Simulation summary

crystal; space group; method; result
YLuAl2O6 (yttrium lutetium aluminum oxide); R3; MACE-MPA-0 (machine-learned potential); "shear modulus (VRH average) 80.98 GPa; Young's modulus (Voigt–Reuss–Hill average) 211.1 GPa; second-order elastic constant C11 320.1 GPa; second-order elastic constant C12 143.4 GPa; second-order elastic constant C13 113.7 GPa; second-order elastic constant C33 247.7 GPa"
BaSrSi4 (barium strontium silicide); C2221; PBE; "shear modulus (VRH average) 32.98 GPa; Young's modulus (Voigt–Reuss–Hill average) 82.53 GPa; energy of mixing ΔE_mix (reference states: BaSi2 and SrSi2, both in space group P4332) 1.08 meV atom⁻¹; VRH Poisson's ratio 0.251; speed of sound (longitudinal, polycrystalline) 5.109 km s⁻¹; transverse wave speed cT in a polycrystalline solid 2.945 km s⁻¹"
Ni4InSb (nickel indium antimonide); P-6m2; PET-OMat-S (machine-learned potential); "shear modulus (VRH average) 30.91 GPa; Young's modulus (Voigt–Reuss–Hill average) 86.55 GPa; second-order elastic constant C11 211.1 GPa; second-order elastic constant C12 169.1 GPa; second-order elastic constant C13 69.72 GPa; second-order elastic constant C33 261.9 GPa"
Ag2InGaTe4 (silver indium gallium telluride); I-4; SevenNet-l3i5 (machine-learned potential); "shear modulus (VRH average) 12.26 GPa; Young's modulus (Voigt–Reuss–Hill average) 33.06 GPa; energy of mixing ΔE_mix (reference states: AgInTe2 and AgGaTe2, both in space group I-42d) 1.228 meV atom⁻¹; VRH Poisson's ratio 0.348; speed of sound (longitudinal, polycrystalline) 3.053 km s⁻¹; transverse wave speed cT in a polycrystalline solid 1.472 km s⁻¹"